Calculated properties

When electrons in V2MoO8 [C2/m] is calculated with HSE06 + SOC, the S at carrier concentration 1e+18 cm⁻³ and T = 600 K is -476 μV K⁻¹, the S at carrier concentration 1e+19 cm⁻³ and T = 600 K is -279 μV K⁻¹ and the S at carrier concentration 1e+20 cm⁻³ and T = 600 K is -91 μV K⁻¹.
We ran PBEsol + SOC on SrAuAl [P213, No. 198] and found that its superconducting Tc (mu* = 0.10) is 0.00 K and its superconducting Tc (mu* = 0.16) is 0.00 K.
When BaIrP [P213, No. 198] is calculated with PBEsol + SOC, the superconducting gap Δ is 0.021 meV, the London penetration length is 110 nm, the ξ is 2400 nm, the Sommerfeld constant γ including the electron-phonon factor (1 + λ) is 3.5 mJ/(K² mol of formula units), the spin-summed Fermi-level DOS is 0.36 per eV per atom and the plasma energy ħω_p is 2.1 eV.
When ZrFe4Si2 [Pnnm, No. 58] is calculated with r2SCAN, the dω_max/dP is 4.7 cm-1/GPa, the −d ln ω_max/d ln V is 1.66, the minimum phonon Gruneisen parameter with a low-frequency cutoff of 50 cm-1 is 0.42 and the bulk modulus is 149 GPa.
When Ba2MgH6 [P-3m1, No. 164] is calculated with r2SCAN, the square root of the per-axis mean-square displacement (MSD) of Ba at 298 K is 0.095 Å, the square root of the per-axis mean-square displacement (MSD) of Mg at 298 K is 0.099 Å and the square root of the per-axis mean-square displacement (MSD) of H at 298 K is 0.164 Å.
We ran r2SCAN on Ba2Mg2B2TeO10 [Cmce, No. 64] and found that its average phonon frequency of the Ba atoms is 110 1/cm, its average phonon frequency of the Mg atoms is 296 1/cm, its average phonon frequency of the B atoms is 909 1/cm, its average phonon frequency of the Te atoms is 256 1/cm and its average phonon frequency of the O atoms is 469 1/cm.
When defect chalcopyrite HgAl2S4 is calculated with r2SCAN, the maximum phonon frequency is 494 1/cm, the maximum longitudinal phonon frequency at the Gamma point is 494 1/cm, the average phonon wavenumber is 249 1/cm, the θ_D (from mean phonon frequency) is 477 K, the maximum phonon gap is 25 1/cm and the zero-point energy is 46.3 meV atom⁻¹.
When HgCd2S3 [Cc, No. 9] is calculated with r2SCAN and r2SCAN+rVV10, the maximum Pockels coefficient r_max is 8.19 pm/V, the max. electro-optic FOM (n³r) is 139 pm/V and the maximum electro-optic figure of merit n³r/ε (ε along the field) is 11.1 pm/V.
We ran r2SCAN + SOC on ordered Zr0.5Ti0.5Se2 [P2/m, No. 10] (remark: The undoped crystal's own electrons and holes change the coefficient by 10 μV/K or more up to 10¹⁹ per cm³ at 300 K, up to 10²⁰ at 600 K and up to 10²⁰ at 900 K, and the second set's often at heavier doping and lower temperature too. Those values hang on the overlap, and on giving electrons and holes the same relaxation time. r2SCAN can close a real gap. HSE06 gives these bands a gap of 0.23 eV) and found that its intrinsic Seebeck coefficient at 300 K with DOS scattering is 64 μV K⁻¹, its intrinsic Seebeck coefficient at 600 K with DOS scattering is 66 μV K⁻¹ and its intrinsic Seebeck coefficient at 900 K with DOS scattering is 68 μV K⁻¹.
We ran r2SCAN+rVV10 on ytterbium dibromide (YbBr2) [Pbcn, No. 60] (for T = 300 K) and found that its 50% thermal conductivity accumulation frequency at 100 nm grain size is 27 1/cm and its 90% thermal conductivity accumulation frequency at 100 nm grain size is 89 1/cm.
When Ba2Ni3O8 [C2/m, No. 12] is calculated with r2SCAN+U + SOC (remark: The undoped crystal's own electrons and holes change the coefficient by 10 μV/K or more up to 10¹⁸ per cm³ at 600 K and up to 10¹⁹ at 900 K, and the second set's often at heavier doping and lower temperature too. Those values hang on the gap, and on giving electrons and holes the same relaxation time. HSE06 gives these bands a gap of 2.23 eV), the undoped Seebeck coefficient along the best-conducting direction at 600 K is -310 μV K⁻¹, the undoped Seebeck coefficient along the best-conducting direction at 900 K is -291 μV K⁻¹, the thermoelectric power of the undoped crystal along its second-best conducting axis at 600 K is 596 μV K⁻¹, the thermoelectric power of the undoped crystal along its second-best conducting axis at 900 K is 383 μV K⁻¹, the Seebeck coefficient α without doping (third most conductive axis, T = 600 K) is -511 μV K⁻¹ and the Seebeck coefficient α without doping (third most conductive axis, T = 900 K) is -201 μV K⁻¹.
We ran r2SCAN+U on CoMn2TiO6 [R3, No. 146] (for T = 600 K) and found that its lattice thermal conductivity is 4.1 W/mK, its lattice thermal conductivity without isotope scattering is 4.1 W/mK, its lattice thermal conductivity κ_L for 100 nm grains is 3.2 W/mK, its lattice component of thermal diffusivity is 1.1 mm²/s, its volumetric specific heat at constant volume is 3.73 MJ/(m³ K) and its heat-capacity-weighted anharmonic phonon linewidth as a percentage of frequency is 4.1.
We ran r2SCAN on orthorhombic lithium copper vanadate and found that its average self-force constant of Li is 44 N/m, its average self-force constant of Cu is 203 N/m, its average self-force constant of V is 727 N/m and its average self-force constant of O is 231 N/m.
When ZnPdPt2O6 [Cmmm, No. 65] is calculated with r2SCAN + SOC (remark: The undoped crystal's own electrons and holes change the coefficient by 10 μV/K or more up to 10¹⁹ per cm³ at 900 K, and the second set's often at heavier doping and lower temperature too. Those values hang on the gap, and on giving electrons and holes the same relaxation time. r2SCAN usually makes a gap too narrow. HSE06 gives these bands a gap of 2.18 eV), the undoped electrical conductivity over relaxation time along the a axis at 600 K is 0.00022 ×10¹⁸ per Ω m s, the undoped electrical conductivity over relaxation time along the a axis at 900 K is 0.0085 ×10¹⁸ per Ω m s, the ratio of b-axis electrical conductivity to relaxation time at 600 K without doping is 0.00034 ×10¹⁸ per Ω m s, the ratio of b-axis electrical conductivity to relaxation time at 900 K without doping is 0.015 ×10¹⁸ per Ω m s, the ratio of c-axis electrical conductivity to relaxation time at 600 K without doping is 0.0024 ×10¹⁸ per Ω m s and the ratio of c-axis electrical conductivity to relaxation time at 900 K without doping is 0.10 ×10¹⁸ per Ω m s.
When mobile holes (h⁺) in Ga5P3Se3 [Pmm2, No. 25] is calculated with r2SCAN + SOC (remark: The undoped crystal's own electrons and holes change the coefficient by 10 μV/K or more up to 10¹⁸ per cm³ at 900 K, and the second set's often at heavier doping and lower temperature too. Those values hang on the gap, and on giving electrons and holes the same relaxation time. r2SCAN usually makes a gap too narrow. HSE06 gives these bands a gap of 1.58 eV), the (S²σ/τ)_max at T = 300 K is 6.6 ×10¹⁰ W/(m K² s), the (S²σ/τ)_max at T = 600 K is 13 ×10¹⁰ W/(m K² s) and the (S²σ/τ)_max at T = 900 K is 18 ×10¹⁰ W/(m K² s).
When VCr2C [Cmcm, No. 63] is calculated with r2SCAN, the square root of the per-axis mean-square displacement (MSD) of V at 298 K is 0.062 Å, the square root of the per-axis mean-square displacement (MSD) of Cr at 298 K is 0.052 Å and the square root of the per-axis mean-square displacement (MSD) of C at 298 K is 0.067 Å.